Computed values

formula  space group  system  method  remark  mean in-plane stress, positive in tension [GPa]
CaInF6  Fm-3m  +3% biaxial strain in the (001) plane, other dimensions held  r²SCAN  -  3.535
half-Heusler MgCuSb  F-43m  +3% biaxial strain in the (001) plane  PBEsol+D3(BJ)  doubtful  3.789
FePt3  #139  (001)-plane biaxial strain: +1.5%  r²SCAN+rVV10  -  4.086
LiYbAg2Sb2  #164  (0001)-plane biaxial strain: -1.5%  r²SCAN  -  -1.764